Simulation summary

RPBE ΔSCF on r²SCAN+rVV10 geometries run on clean (110) surface of tungsten, surface W atom (bonded to H and 10 W, and to C of the adsorbate; level with the adsorbate-free surface's top heavy atom; one of 4 alike) beside reacted InMe3 (split into CH3In (on W) and 2 × CH3 (on W)), θ = 0.88 nm⁻² (remark: its lab check passed, but had no case like this; other products may be lower) finished: W 4f7/2 core-level binding energy relative to EF (calibrated against one experimental peak) = 31.24 eV, W 4f7/2 relative binding energy (substrate line set to zero) = -0.15 eV